Computed values

HSE06 hybrid DFT run on thortveitite-type Ca2As2O7 (C2/m) finished: calculated Eg (direct) = 5.69 eV
HSE06 hybrid DFT run on orthorhombic Cd3TeSe2 (Fdd2) finished: calculated Eg (direct) = 1.43 eV, calculated band gap with SOC = 1.24 eV
HSE06 hybrid DFT run on monoclinic NaGe3SbTe5 (Cm) finished: calculated Eg (direct) = 1.04 eV, calculated band gap with SOC = 0.64 eV
HSE06 hybrid DFT run on orthorhombic ScAsTe (Pnma) finished: calculated Eg (direct) = 0.60 eV, calculated band gap with SOC = 0.47 eV
HSE06 hybrid DFT run on orthorhombic Cd3Se2S (Cmc21) finished: calculated Eg (direct) = 1.78 eV, calculated band gap with SOC = 1.69 eV
HSE06 hybrid DFT run on scheelite SrWO4 (I41/a) finished: calculated Eg (direct) = 6.05 eV, calculated band gap with SOC = 6.01 eV
HSE06 hybrid DFT run on monoclinic LaBiO4 (C2/c) finished: calculated Eg (direct) = 2.73 eV, calculated band gap with SOC = 2.72 eV, ρ_calc = 7.74 g/cm³, formation energy ΔEcp relative to the most competing phases = 36 meV per atom
HSE06 hybrid DFT run on olivine Cd2GeO4 finished: calculated Eg (direct) = 2.80 eV, calculated band gap with SOC = 2.79 eV [measured: band gap 3.15 eV (indirect)]
HSE06 hybrid DFT run on defect chalcopyrite ZnGa2S4 (I-4) finished: calculated Eg (direct) = 3.59 eV, calculated band gap with SOC = 3.56 eV
HSE06 hybrid DFT run on monoclinic Ba2Ag2HfSe5 (C2/m) finished: calculated Eg (direct) = 1.33 eV, calculated band gap with SOC = 0.93 eV, ρ_calc = 6.54 g/cm³, formation energy ΔEcp relative to the most competing phases = 30 meV per atom
r2SCAN+U run on monoclinic ZnMnSi2O6 (C2/c) finished: calculated Eg (direct) = 2.93 eV
HSE06 hybrid DFT run on tetragonal Al2SiSe (I-42d) finished: calculated Eg (direct) = 1.96 eV, calculated band gap with SOC = 1.77 eV